Calculated properties

* surface reaction SiH(CH3)3_ads → SiH(CH3)2_ads + CH3_ads on Ru(0001) with a Si precoverage of 11.8 × 10¹⁴ atoms/cm², 1.02 nm² surface supercell: RPBE//rev-vdW-DF2 (remark: the barrier may be too high, as the path starts above the reactants' lowest state; counts from the reactant's rearranged layer; the top may be too high, as its layer is in a higher form than the reactant's; the clean surface's value is doubtful; it binds differently on the clean surface) TS energy shift, covered minus clean surface, gas-referenced -0.04 eV
* cleavage reaction C2H2(a) → 2 CH(a) on the CHC-covered Rh(111) facet (3.0 CHC per square nanometre), 1.01 nm² surface supercell: RPBE//rev-vdW-DF2 (remark: the clean surface's value is doubtful) TS energy shift, covered minus clean surface, gas-referenced 0.40 eV
* step CH3OH* + Br* → CH3O* + HBr* on Mo(110) with a preadsorbed Br coverage of 5.3 nm⁻², 1.12 nm² surface supercell: rev-vdW-DF2 (remark: this method missed its lab check on clean surfaces' barriers) TS energy shift, covered minus clean surface, gas-referenced 0.80 eV
* the reaction C2H2* → 2 CH* on Ir(111) precovered with 7.8 CH per nm², 1.03 nm² cell: rev-vdW-DF2 (remark: this method missed its lab check on clean surfaces' barriers; the barrier may be too high, as the path starts above the reactants' lowest state; the clean surface's value is doubtful) TS energy shift, covered minus clean surface, gas-referenced 1.34 eV